Crystal	Space group	Theory	Result
Ir-Fe-Ga compound Ir2FeGa	Fm-3m, no. 225	r²SCAN	Im ε_inter at ħω = 0.5 eV 8.1; Im ε_inter at ħω = 0.75 eV 13; Im ε_inter at ħω = 1 eV 17; Im ε_inter at ħω = 1.25 eV 17; Im ε_inter at ħω = 1.5 eV 17; Im ε_inter at ħω = 2 eV 24
Sr-Pd-Zn-Sn compound Sr2Pd4Zn3Sn	P-4m2, no. 115	r²SCAN	Im ε_inter at ħω = 0.5 eV 99; Im ε_inter at ħω = 0.75 eV 56; Im ε_inter at ħω = 1 eV 32; Im ε_inter at ħω = 1.25 eV 26; Im ε_inter at ħω = 1.5 eV 18; Im ε_inter at ħω = 2 eV 11
Sr2HfZrAs4 (strontium hafnium zirconium arsenide)	P2/m, no. 10	r²SCAN	Im ε_inter at ħω = 3 eV 5.8; Im ε_inter at ħω = 5 eV 11
Heusler Co2FeGe	Fm-3m	r²SCAN	Im ε_inter at ħω = 3 eV 15; Im ε_inter at ħω = 5 eV 8.7
SrPd3O6 (strontium palladium oxide)	Cmmm, no. 65	r²SCAN	Im ε_inter at ħω = 0.5 eV 0.84; Im ε_inter at ħω = 0.75 eV 2.0; Im ε_inter at ħω = 1 eV 5.6; Im ε_inter at ħω = 1.25 eV 11; Im ε_inter at ħω = 1.5 eV 11; Im ε_inter at ħω = 2 eV 11
Pr-Tl compound PrTl	Pm-3m, no. 221	r²SCAN	Im ε_inter at ħω = 3 eV 10; Im ε_inter at ħω = 5 eV 9.8
Li-Cu-Al compound Li2CuAl2	R-3m, no. 166	r²SCAN	Im ε_inter at ħω = 0.5 eV 6.5; Im ε_inter at ħω = 0.75 eV 2.3; Im ε_inter at ħω = 1 eV 2.7; Im ε_inter at ħω = 1.25 eV 4.4; Im ε_inter at ħω = 1.5 eV 6.8; Im ε_inter at ħω = 2 eV 22
Y3Rh5Si2	P4/mbm	r²SCAN	Im ε_inter at ħω = 0.5 eV 76; Im ε_inter at ħω = 0.75 eV 47; Im ε_inter at ħω = 1 eV 28; Im ε_inter at ħω = 1.25 eV 21; Im ε_inter at ħω = 1.5 eV 17; Im ε_inter at ħω = 2 eV 13